Crystal & Space group & Case & Method & Remark & Result \\
\hline
dimerized (100) face of Si$_{0.5}$Ge$_{0.5}$ (2×1 reconstruction, every dimer atom singly Cl-terminated) & - & reaction SiHCl3 → SiHCl2* + Cl* (opening one of the surface's Si-Ge bonds), simulation cell cross-section 1.22 nm² & r2SCAN+rVV10 & one random arrangement of the alloy & Si–Ge separation at the saddle point for the bond that forms 2.78 Å; Cl–Si separation at the saddle point for the bond that forms 2.24 Å; d$_{TS}$(Si–Cl) of the bond cleaved in the reaction 2.28 Å; d$_{TS}$(Ge–Si) of the bond cleaved in the reaction 3.32 Å; lower bound on ν$_{imag}$ of the transition state 128 cm-1 \\
clean (111) surface of copper in comparison with amorphous SiO$_2$ bearing 4.1 OH per square nanometer & - & initial uptake of tetrakis(dimethylamido)zirconium after the inhibitor (dimethylamino)trimethylsilane (100 Pa; a layer with a one-molecule gap in each cell wherever it stays), precursor gas at 10 Pa & transition-state theory on rev-vdW-DF2//r2SCAN+rVV10 (no better than guessing on published processes) & this method missed its lab check on sticking probabilities; first steps on ideal surfaces, not a film's selectivity; one patch of a glass that a learned potential made; the slab has a lower form; this approach missed its lab check on selectivity; uptake on Cu(111) may be too high; uptake on SiO2 is rough & log10 of the uptake selectivity for Cu(111) over SiO$_2$ (ratio of rates) at 150 °C 6.6; log10 of the uptake selectivity for Cu(111) over SiO$_2$ (ratio of rates) at 250 °C 6.1 \\
SiHI(a) → SiH(a) + I(a) on NiSi(111)-Ni/Si & - & - & r2SCAN+rVV10//rev-vdW-DF2 & the same calculation in rev-vdW-DF2 missed its lab check & activation energy from the adsorbed reactant 0.36 eV \\
Au/Cu(111) (single adatom, 1.5% biaxial tensile strain) & - & - & PBEsol & the same calculation in r2SCAN+rVV10 missed its lab check on metal adatoms & E$_{ads}$ (vs. isolated atom, negative = bound) -3.366 eV \\
Pd$_2$B & Pnnm & structure optimized with r2SCAN, axes chosen so that b > a > c & r2SCAN + spin-orbit coupling & - & specific Sharvin conductance, (001) plane 0.428 ×10¹⁵ S/m²; specific Sharvin conductance, (100) plane 0.576 ×10¹⁵ S/m²; specific Sharvin conductance, (010) plane 0.849 ×10¹⁵ S/m²; specific Sharvin conductance, (110) plane 0.690 ×10¹⁵ S/m²; specific Sharvin conductance, (101) plane 0.516 ×10¹⁵ S/m²; specific Sharvin conductance, (011) plane 0.543 ×10¹⁵ S/m² \\
a-InGaO (In:Ga = 1:5) & - & O atom (bonded to 2 In and 1 Ga; 2.99 Å from the defect) at interstitial H (charge +1; as a hydroxyl; nearest metals Ga at 2.4 Å, Ga at 2.5 Å, In at 2.5 Å, Ga at 2.8 Å and Ga at 2.9 Å) & HSE06 on r2SCAN geometries & such values missed their lab check; a learned potential made the glass & oxygen-17 quadrupolar coupling C_Q 4.31 MHz \\
Si$_4$O$_5$N$_2$ glass & - & one H2O molecule, TS geometry, bottleneck site of one supercell, within a ring formed by 8 Si, 4 N and 4 O atoms, centred 1.59 Å from the closest atom of the undistorted network, shortest contact H···O = 1.38 Å & r2SCAN+rVV10 & a learned potential made the glass; for the intact gas, which may also react with the glass & total Bader charge of the molecule -0.06 e; maximum intramolecular bond length d$_{max}$ 1.015 Å; maximum atomic displacement of the glass 0.68 Å; glass strain energy 2.33 eV \\
clean (0001) surface of ruthenium & - & reaction Hf(NMe2)4 → Hf(NMe2)3* + NMe2* (Hf(NMe2)4 = tetrakis(dimethylamido)hafnium) at a full inhibitor layer of butanal (bound by butanal → C4H7O* + ½ H2; 3.8 per nm²), less one molecule per cell,, simulation cell cross-section 1.57 nm² & r2SCAN+rVV10 & not checked against measurements; a higher saddle may lie on the way; the inhibitors move aside, over an unknown barrier & TS energy relative to separated reactants -0.86 eV; activation barrier from the adsorbed state 0.29 eV; shift of the transition-state energy by the inhibitor, inhibited less uninhibited surface, each at its best site 2.33 eV \\
bond scission of adsorbed CH$_2$CHC that gives CHCHC* and H* on rhodium (111) & - & - & rev-vdW-DF2 & - & carbon-hydrogen distance in the activated complex (bond being broken) 1.58 Å; rigid-slab imaginary frequency at the first-order saddle point, given as a positive number 791 cm-1; net QTAIM charge on the adsorbate in the transition state -0.41 e; zero-point energy correction to the forward activation energy -0.14 eV \\
gaseous Ir(C5Me5)(chd) & - & chd: 1,3-cyclohexadiene & ωB97M-V//PBE0-D3(BJ) & - & spin multiplicity of the ground state 1 \\
Mo_3 cluster on fluorinated α-Al$_2$O$_3$(0001) (15.3 bridging F/nm²) & - & lowest-energy flat-lying configuration & r2SCAN+rVV10 & the flat form isn't level & minimum intra-cluster Mo-Mo bond length 2.11 Å; nearest-neighbor distance to a surface F atom 2.60 Å; Σq_Bader over the cluster atoms 0.10 e; net Hirshfeld spin moment of the cluster 2.0 μB; adhesion energy relative to the free cluster frozen in its supported geometry (positive = bound) 0.43 eV \\
w-Al$_{0.67}$Sc$_{0.33}$N(0001) capacitor (Pt(111) electrodes, shorted, V = 0) & - & 8 cation planes thick, ordered alloy with zigzag chains of the rarer cation, fcc Pt strained to fit the film, abrupt single-domain model, with 1/3 N removed and 1/3 O added for each outermost cation at its top interface, at the top electrode & RPBE on r2SCAN+rVV10 geometries & the same calculation in r2SCAN+rVV10 missed its lab check; includes any change in the interface's bonding & change in electron Schottky barrier height on polarization reversal (P away from minus toward the electrode) 0.51 eV \\
gas-phase reaction Cu(hfac)2 → Cu(hfac)(CF3) + CF3C(O)CHCO & - & hfac: hexafluoroacetylacetonate & ωB97M-V//PBE0-D3(BJ) & not checked against measurements & ΔH$_{rxn}$ at 298 K 243.1 kJ/mol \\
HfZrO4 & Cmmm & Ge on Zr's site & r2SCAN with HSE06 band edges & such peaks were too low in GaN & PL band maximum ħω_max for radiative capture of a VBM hole in charge state -2 2.27 eV \\
first intermediate in the aqueous cleavage of the Zr-O bond of ZrF3-OZr(OH)3 (a cluster model of ZrO2) by H2O2 (keeping its O-O bond) & - & 3 further explicit waters, etchant at 1 mol/L, a path on which the metal first binds the new group; at this point: with the bond whole and a new group other than water on the metal & ωB97M-V/SMD//B3LYP-D4 & - & Wiberg bond index of the Zr–O bond to the leaving group 0.54; net atomic charge of the zirconium centre from intrinsic atomic orbitals 1.90 e; IAO partial charge of the leaving oxygen atom -0.83 e \\
cubic In$_2$O$_3$ & - & Fe-for-In substitution, In site with O coordination number 6 and average bond distance 2.18 Å, supercell moment 3 μB for charge +2, 4 μB for charge +1, metastable atomic arrangement for charge +1 & HISS + one-dimensional multiphonon theory with HSE06 coupling & a lower electronic state was found; from an extrapolated curve; other routes probably dominate; depends on where the coupling is taken; such values missed their lab check badly, and real capture can be far faster & direct multiphonon electron capture cross-section at 300 K, charge state +2 2.5e-23 cm² \\
Zr2Al3 & Fdd2 & r2SCAN structure, axes c < a < b & HSE06 & - & (ρ₀λ)_a, constant mean free path 22.4 ×10⁻¹⁶ Ω m²; (ρ₀λ)_b, constant mean free path 29.0 ×10⁻¹⁶ Ω m²; ρ₀λ product along c (constant mean free path approximation) 14.2 ×10⁻¹⁶ Ω m²; ρλ product (constant mean free path, from the direction-averaged conductivity) 20.1 ×10⁻¹⁶ Ω m² \\
conversion of [VO$_2$(H$_2$O)$_4$]⁺ plus C$_6$H$_6$O$_2$ to [VO(C$_6$H$_5$O$_2$)(OH)(H$_2$O)$_2$]⁺ plus 2 H$_2$O in aqueous medium & - & ligand, in any protonation state: catecholate & r2SCAN-D4/SMD//B3LYP-D4 with no outer waters & not checked against measurements, and ωB97M-V/SMD's mean absolute error on binding constants is 8.1 log units & log K$_{eq}$ at 25 °C 3.9 \\
aqueous Si(OH)$_3$-CH$_2$SiH$_3$ + OH⁻ reaction (Si-C bond broken, SiC or SiCO cluster model) & - & 6 additional explicit water molecules, 1 M etchant, associative mechanism & ωB97M-V/C-PCM//B3LYP-D4 & this method missed its lab check; the change with temperature is unreliable; B3LYP-D4 and ωB97M-V disagree, so the saddle may be misplaced & lg(k/s⁻¹) per bond from Eyring theory at 80 °C and c(etchant) = 1 mol/L -3.4 \\
a-HfO$_2$ (6.7 OH/nm²) & - & inhibitor layer of acetic acid (bound by AcOH + OH* → C2H3O2* + H2O), simulation cell cross-section 1.19 nm² & r2SCAN+rVV10 & this method missed its lab check on layers' densities and losses; one patch of a glass that a learned potential made & stepwise reaction energy per added molecule for a coverage increase from 0 to 0.8 molecules/nm² -0.56 eV; stepwise reaction energy per added molecule for a coverage increase from 0.8 to 1.7 molecules/nm² -0.50 eV; stepwise reaction energy per added molecule for a coverage increase from 1.7 to 2.5 molecules/nm² -0.58 eV; stepwise reaction energy per added molecule for a coverage increase from 2.5 to 3.3 molecules/nm² -0.58 eV; stepwise reaction energy per added molecule for a coverage increase from 3.3 to 4.2 molecules/nm² -0.62 eV; stepwise reaction energy per added molecule for a coverage increase from 4.2 to 5 molecules/nm² -0.05 eV \\
CuAl2 & I4/mcm & free-standing 1.84 nm thick (110) film, 17 atomic layers, both faces Al-terminated and cut 1.35 Å above the next Al layer, with 4.9 F atoms/nm² adsorbed in an ordered layer on the top face, 300 K, current along [001] & r2SCAN & not checked against measurements & width-normalized ballistic conductance at ΔE$_F$ = -0.2 eV 15.6 G₀/nm; width-normalized ballistic conductance at ΔE$_F$ = -0.1 eV 15.4 G₀/nm; width-normalized ballistic conductance at ΔE$_F$ = +0.1 eV 15.0 G₀/nm; width-normalized ballistic conductance at ΔE$_F$ = +0.2 eV 15.4 G₀/nm \\
a-TiO$_2$ (4.1 OH/nm²) & - & H2O adsorbed on a full inhibitor layer of ethanol (bound by EtOH + OH* → C2H5O* + H2O; 4.1 per nm²), simulation cell cross-section 1.46 nm² & transition-state theory on HSE06-D3(BJ)//r2SCAN+rVV10 & r2SCAN+rVV10 missed its lab check on layers' densities and losses; one patch of a glass that a learned potential made & Arrhenius activation energy of molecular desorption at 250 °C 0.67 eV; log10(k$_{des}$/s⁻¹) for molecular desorption at 150 °C 8.6; log10(k$_{des}$/s⁻¹) for molecular desorption at 250 °C 10.2; log10(k$_{des}$/s⁻¹) for molecular desorption at 350 °C 11.2; log10(k$_{des}$/s⁻¹) for molecular desorption at 450 °C 12.0 \\
bare Ru(0001) versus α-cristobalite SiO2(101) with 4.9 Cl per nm² & - & initial uptake of tricarbonyl(trimethylenemethane)ruthenium with no inhibitor, precursor at 10 Pa & transition-state theory on r2SCAN+rVV10 (no better than guessing on published processes) & this method missed its lab check on sticking probabilities; first steps on ideal surfaces, not a film's selectivity; this approach missed its lab check on selectivity; uptake on Ru(0001) may be too high & log10 of the uptake rate on Ru(0001) over that on chlorinated cristobalite (150 °C) 20.6; log10 of the uptake rate on Ru(0001) over that on chlorinated cristobalite (250 °C) 17.2; log10 of the uptake rate on Ru(0001) over that on chlorinated cristobalite (350 °C) 14.9 \\
zb-Al$_{0.75}$Sc$_{0.25}$N supercell whose cation sublattice is 2.08% magnesium and whose anion sublattice is 2.08% oxygen & - & σ = 0, single SQS configuration, Al$_{35}$Sc$_{12}$MgN$_{47}$O & r2SCAN+rVV10 & - & effective CN of N 3.9; mean bond distance of N to its bonded neighbours 1.934 Å; effective CN of O 3.7; mean bond distance of O to its bonded neighbours 1.980 Å \\
Si_2Ge≡Si• center near the nitrided SiO$_2$/Si$_{0.75}$Ge$_{0.25}$(110) interface (Si$_{0.75}$Ge$_{0.25}$ strained to match Si) & - & 0.6 Å into the Si0.75Ge0.25 from interface 1, total charge 0, reaction: Si• + H2 → Si-H + H & HISS & one path at one site in one model; the released atom ends up bonded, not free; an end point may not be fully relaxed; more than one step, with one saddle converged; the same calculation in HSE06 missed its lab check & TS energy referenced to the separated reactants, neutral dangling bond and gas-phase H$_2$ 1.29 eV \\
Kr + Ba system (two neutral atoms in free space) & - & in the lowest electronic state located & scalar-relativistic r2SCAN & - & highest occupied one-electron energy level at an internuclear separation of 0.8 Å -2.75 eV; highest occupied one-electron energy level at an internuclear separation of 0.9 Å -2.40 eV; highest occupied one-electron energy level at an internuclear separation of 1 Å -2.00 eV; highest occupied one-electron energy level at an internuclear separation of 1.1 Å -1.68 eV; highest occupied one-electron energy level at an internuclear separation of 1.2 Å -2.50 eV; highest occupied one-electron energy level at an internuclear separation of 1.3 Å -2.92 eV \\
reactant complex of the gas-phase reaction Si(CH3)3(NHSi(CH3)3) + Si(OH)(OSiH3)3 → Si(OH)(CH3)3 + Si(CH3)3(NHSi(OSiH3)3) & - & singlet; second reactant: a molecular model of a lone silanol; surface modeled: silica & ωB97M-V//ωB97X-D3(BJ) & not checked against measurements & H − H(separated reactants) at 298 K -42.6 kJ/mol \\
the gas-phase dissociation CHBr⁻ → CBr + H⁻ & - & - & ωB97M-V//ωB97X-D3(BJ) & not checked against measurements & dissociation energy D_0 4.11 eV \\
dissociative electron capture by gaseous ZrCl$_2$(NH$_2$) to give ZrCl(NH$_2$) + Cl⁻ & - & - & ωB97M-V//ωB97X-D3(BJ) & not checked against measurements; a ground state's spin is unsure & thermochemical threshold at 0 K 1.87 eV \\
AlN & - & Ca-for-Al substitution, N↑ − N↓ equivalent to 1 μB at q = 0 and 0 μB at q = -1 & HISS + one-dimensional multiphonon theory with HSE06 coupling & from an extrapolated curve; near or past the s-wave limit, so it only shows fast capture; depends on where the coupling is taken; such values missed their lab check badly, and real capture can be far faster & direct multiphonon-emission cross section for valence-band hole capture at 300 K, q = -1 8.8e-15 cm² \\
gas-phase dissociation Ir(acac)3⁺ → Ir(acac)2 + acac⁺ (rearranged) & - & acac: acetylacetonato & ωB97M-V//ωB97X-D3(BJ) & not checked against measurements & dissociation energy D_0 4.83 eV \\
gas-phase reaction BCl3(OMe2) → BCl3 + Me2O & - & - & a collision-limit estimate on ωB97M(2)//PBE0-D3(BJ) & not checked against measurements & log10 of the upper-bound first-order rate constant (s⁻¹) in the high-pressure limit at 200 °C 12.1 \\